Computed values

| Crystal | Case | Theory | Remark | Result |
|---|---|---|---|---|
| TiO2:In,F (rutile, 1 In_Ti + 1 F_O in 16 f.u.) | space group Cm, lowest-energy configuration sampled, fully relaxed at zero pressure | PBEsol | not checked against measurements | frequency of the lowest optical mode at Γ in the 48-atom cell without LO-TO splitting 39 cm^-1; frequency of the hardest optical Γ mode in the 48-atom cell with no LO-TO correction 806 cm^-1 |
| perovskite BaZrO3 with 1 In for Zr and 1 Ta for Zr in 8 formula units | lowest arrangement found, stress-free, space group P-1 | PBEsol | not checked against measurements; its symmetry isn't settled | frequency of the lowest optical mode at Γ in the 40-atom cell without LO-TO splitting 15 cm^-1; frequency of the hardest optical Γ mode in the 40-atom cell with no LO-TO correction 796 cm^-1 |
| anatase polymorph of TiO2 with 3 P and 1 Li incorporated substitutionally at Ti sites for every 16 formula units | lowest-energy config. found, stress σ = 0, s.g. P1 | PBEsol | not checked against measurements | frequency of the lowest optical mode at Γ in the 48-atom cell without LO-TO splitting 69 cm^-1; frequency of the hardest optical Γ mode in the 48-atom cell with no LO-TO correction 1133 cm^-1 |
| perovskite SrZrO3 with 2 Y for Zr and 1 O vacancy in 8 formula units | lowest arrangement found, stress-free, space group Pm | PBEsol | not checked against measurements | frequency of the lowest optical mode at Γ in the 39-atom cell without LO-TO splitting 24 cm^-1; frequency of the hardest optical Γ mode in the 39-atom cell with no LO-TO correction 758 cm^-1 |
| anatase TiO2 with 4 Zn for Ti and 8 Sb for Ti in 12 formula units | lowest arrangement found, stress-free, space group Cm | PBEsol | not checked against measurements | frequency of the lowest optical mode at Γ in the 36-atom cell without LO-TO splitting 80 cm^-1; frequency of the hardest optical Γ mode in the 36-atom cell with no LO-TO correction 794 cm^-1 |
| (001)-oriented rock-salt MgO/BeO superlattice | 2 and 1 cation planes in turn, stress-free, space group Cm | PBEsol | not checked against measurements; the rock-salt cell is probably only metastable; functionals give different forms of the rock-salt cell | frequency of the lowest optical mode at Γ in the 24-atom cell without LO-TO splitting 86 cm^-1; frequency of the hardest optical Γ mode in the 24-atom cell with no LO-TO correction 948 cm^-1 |
| BaZrO3-based perovskite alloy with 1 Al on the Zr sublattice and 1 F on the O sublattice per 8 formula units | lowest-energy config. found, stress σ = 0, s.g. P4 | PBEsol | not checked against measurements; its symmetry isn't settled | frequency of the lowest optical mode at Γ in the 40-atom cell without LO-TO splitting 2 cm^-1; frequency of the hardest optical Γ mode in the 40-atom cell with no LO-TO correction 806 cm^-1 |